Formula & Symmetry & System & Method & Result \\
\hline
Rh3SbZn2 & P-3m1 & (10-12) slab & DFT (r2SCAN) & surface energy 1.2 J/m^2 \\
Fe3NiAs4 & Pm & - & r²SCAN+rVV10 & K_0 107 GPa \\
As2Ni2O8Sr & I41cd & (110) slab & r²SCAN+U & surface energy 1.5 J/m^2 \\
As2MoO7 & P21/c & - & r²SCAN+U+rVV10 & K_0 31 GPa \\